Calculated properties

formula	symmetry	system	theory	remark	result
Si2H6* → 2 SiH3* on Cl-precovered, Si-terminated TaSi2(10-12) (9.2 Cl nm⁻²)	-	slab cell with a surface area of 1.53 nm²	harmonic transition-state theory on rev-vdW-DF2	this method missed its lab check on clean surfaces' barriers; the layer has a lower arrangement that the search missed; the surface itself rearranges; counts from the reactant's rearranged layer; the top may be too high, as its layer is in a higher form than the reactant's; may include a further rebuilding of the surface; the layer is metastable; only an estimate, as no saddle converged	log10 of the reactive sticking coefficient at 300 °C, neglecting site blocking by the layer -27.6
monoclinic hafnium oxide	-	Ba_Hf center, charge -1, spin 1/2, about C1 symmetry, nucleus: Hf with 7 O at 1.98 to 2.33 Å, 2.28 Å from the atom with the most spin	r2SCAN on HSE06 geometries	this charge is never the stable one; the isotropic part lacks core polarization	Hf-177 isotropic HFCC -18.5 MHz; ¹⁷⁷Hf anisotropic hyperfine parameter b (A∥ = a + 2b) -0.58 MHz
Ni2Si	Pnma	Ge migration by the vacancy mechanism, on Ni's site, paired with a vacancy of Ni, axes b < a < c	PBEsol on r2SCAN geometries	not checked against measurements; activation energies built on it missed their lab check	activation energy for migration in the [010] direction 1.19 eV; upper bound on the migration barrier for three-dimensional diffusion 1.37 eV; E_saddle,max (solute hops) − E_min (solute–vacancy pair) 1.19 eV
amorphous In-Ga-O with In:Ga = 1:2	-	O atom (bonded to 2 In and 1 Ga; 3.69 Å from the defect) at an O vacancy holding one H (charge +1; as H on metal; the missing O was bonded to 2 In and 1 Ga; nearest metals Ga at 1.7 Å, In at 2.1 Å, In at 2.3 Å, Ga at 3.4 Å and Ga at 3.5 Å)	HSE06 on r2SCAN geometries	such values missed their lab check; a learned potential made the glass	¹⁷O C_Q 5.61 MHz
borosilicate glass (Si30B8O72 model, Si:B = 15:4)	-	one He atom, at one cell's bottleneck, in a ring of 8 Si and 8 O atoms, centred 2.14 Å from the nearest atom of the undisturbed glass, closest contact He to O 2.36 Å, at the transition state	r2SCAN+rVV10	the glass is a bond-switching model	net charge on the He atom by Bader partitioning -0.02 e; largest shift in position of a host atom 0.23 Å; glass strain energy 0.06 eV
HfF4 surface with (100) orientation	-	ligand transfer F* + Al(CH3)3 → CH3* + AlF(CH3)2, which hands CH3 to a top Hf atom (originally bonded to 6 F; already with 1 CH3 in place of as many F), 1.52 nm² slab cell	RPBE//r2SCAN+rVV10	not checked against measurements	energy of the most stable bound state found, relative to the separated reactants 0.38 eV
zinc-blende CdTe	F-43m	Na on Cd's site, in its lowest form at each charge	HSE06	not checked against measurements	charge-state -1 relaxation volume, Fermi level pinned to the valence band edge 7.8 Å3; relaxation volume ΔV_rel of the -1 charge state, Fermi energy at the conduction band edge -6.0 Å3; linear strain dependence of the formation energy under in-plane biaxial tension on (001), defect charge -1, Fermi level pinned at the valence band edge -13 meV/%; strain sensitivity of the charged-state formation energy at the VBM, q = -1, uniaxial tensile stress along [110], signed per unit tensile strain -7 meV/%
bare GaN (10-10) substrate	-	C atom (bonded to 2 O, and to N of the surface) of intact adsorbed CO2, 1.01 nm⁻² coverage	r2SCAN on r2SCAN+rVV10 geometries	less sure, as electrons probably drifted into a level that the hole pulls down	q_Bader(C) with the core hole (hole charge included) 0.69 e; adsorbate Bader electron gain in the core-hole state (overstates charge transfer) 0.98
trinickel silicide (Ni3Si)	Pm-3m	La_Si center	optB86b-vdW on r2SCAN geometries	not checked against measurements	solution energy of La relative to bulk La and bulk Si 2.91 eV
GaS multilayer of 4 layers with stacking sequence AbbA, CaaC, AbbA, BaaB	-	stacking notation starts at the bottom, capitals mark anions	rev-vdW-DF2	not checked against measurements	change in average atomic-site electrostatic potential from layer 1 to layer 2 (numbered from the bottom up) 22.8 mV; change in average atomic-site electrostatic potential from layer 2 to layer 3 (numbered from the bottom up) -16.0 mV; change in average atomic-site electrostatic potential from layer 3 to layer 4 (numbered from the bottom up) -7.1 mV
β-Si3N4(0001) (6.0 OH/nm², 6.0 NH/nm²)	-	N atom (in C10H31N5Ta, which has no bond to the surface; bonded to 2 C and Ta; one of 4 alike) of reacted Ta(NMe2)5 (turned into C10H31N5Ta (with H from the slab, with no bond to the surface)), 0.67 nm⁻² coverage	HSE06 ΔSCF on r2SCAN+rVV10 geometries	its lab check passed, but had no case like this; the surface is metastable, as it has a lower form; other products may be lower	N 1s BE (vs. E_vac of the adsorbate-free surface, one-point calibration to experiment) 404.58 eV; binding energy offset of the nitrogen 1s photoemission peak from the substrate's own peak 1.68 eV
tetragonal P42/nmc phase of Hf0.5Zr0.5O2 with Si on 3.12% of the cation sublattice and charge-uncompensated vacancies on 3.12% of the O sublattice	-	cell and ions relaxed to zero stress, single Zr16Hf15SiO62 SQS cell	HSE06 on r2SCAN+rVV10 geometries	not checked against measurements	offset of the highest occupied level from that of the polar Pca2_1 phase, aligned at the anions 0.38 eV; ΔE_C relative to the polar Pca21 phase (aligned at the anions) -0.15 eV